DFT results

| formula | symmetry | theory | remark | result |
|---|---|---|---|---|
| C1 Si3 Ti5(0001) | P6₃/mcm, hexagonal | r²SCAN | - | E_vac − EF 3.22 eV |
| Cu3 K1 O12 Rh6 | P6̄2m, hexagonal | r²SCAN | the magnetic order is undecided | total magnetic moment per atom 0.00 μB per atom |
| Lu2N | P-6m2 | r²SCAN | - | shear modulus 67 GPa; E 163 GPa |
| Hf3 In1 N1(110) | Pm3̄m, cubic | r²SCAN | - | surface energy γ 1.70 J m-2 |